First-principles data

α-cristobalite SiO2(101) surface with 4.9 single silanol groups per nm², band of the antisymmetric Si-O stretch of O bonded to two Si (one mode per cell) at the reacting site before the step O-SiMe3* + WF6 → O-WF5* + SiMe3F (earlier: SiMe3(NMe2) binds at O-H and loses NMe2 as HNMe2), simulation cell of 1.6 nm² by r2SCAN+rVV10 => average length of the stretching bonds 1.626 Å, bond-parallel Cartesian force constant k_∥ between the two bonded atoms 25.6 eV/Å²